gas-phase reaction HCl → Cl + H / rev-vdW-DF2//PBE0-D3(BJ) (remark: not checked against measurements) / reaction enthalpy Δ_rH at T = 298 K 436.2 kJ/mol